Calculated properties

compound; symmetry; case; theory; remark; result
sodium lanthanum titanate; P4/mmm; using the NaLaSn2O6 cell parameters; r2SCAN; doubtful; directional harmonic mean hole mass ⟨1/m_h*⟩⁻¹ 1.544 m₀
Sc5SiSe4S; C2/m; -; r2SCAN; -; "cell parameter a 12.09 Å; b 5.449 Å; c-axis lattice parameter 7.607 Å; density 4.190 g/cm^3; average nearest-neighbor distance 2.656 Å; β angle of the conventional unit cell 108.2 deg"
Tl2InBr4Cl; I4mm; -; HSE06; doubtful: it relaxed to a cell whose proportions differ from the given one's by over 8%; calculated E_g 4.0 eV
Sr5Bi2OSe; P4/mmm; -; AM05; -; mean atomic volume 32 Å³ per atom
NaNbS3; Amm2; -; PBEsol; -; mean atomic volume 22 Å³ per atom
Ta2Cr3Fe; R-3m; -; MACE-MPA-0 (machine-learned potential); -; mean atomic volume 14 Å³ per atom
FeCu12In3; P4/mmm; +1.5% uniaxial strain along [100]; PBEsol+DMFT; -; calculated E_g 0.0 eV
Zr8Rh2FeNi; P4212; -; PBEsol; -; electronic DOS in a window of about ±0.4 eV centered on the Fermi energy 1.231 states/eV per atom
Sr2AgO2Br; R-3m; -; PBEsol; -; mean atomic volume 23 Å³ per atom
Cd2Zn3Se3Te2; R3m; -; M06; -; calculated E_g 1.2 eV
BWO; C2/m; (100)-plane biaxial strain: -3%; HSE06; -; calculated min. direct gap 3.107 eV
CsTlZn2P2; P-3m1; -; PBEsol; -; "C33 58.64 GPa; C44 18.89 GPa; Poisson's ratio (Voigt–Reuss–Hill average) 0.248; v_L (polycrystal) 3.677 km s⁻¹; aggregate shear-wave velocity V_S 2.128 km s⁻¹; elastic Debye temperature θ_D 240.7 K"
Nb4GaC2; R-3m; -; HSEsol; -; mean atomic volume 14 Å³ per atom
Cr7Ga; I4/mmm; -; PBEsol; doubtful; "C13 94.55 GPa; C33 345.4 GPa; C44 113.7 GPa; largest atomic spin magnetic moment 1.114 μB; Poisson's ratio (Voigt–Reuss–Hill average) 0.172; v_L (polycrystal) 6.093 km s⁻¹"
lead scandium tantalate; P4/mmm; -; r2SCAN; -; heat of formation -2.6 eV atom⁻¹
C10H6Ga2F4N4; C2/m; -; HSE06+D3; -; "cell parameter a 11.05 Å; b 9.582 Å; c-axis lattice parameter 6.084 Å; density 2.068 g/cm^3; average nearest-neighbor distance 1.308 Å; β angle of the conventional unit cell 97.66 deg"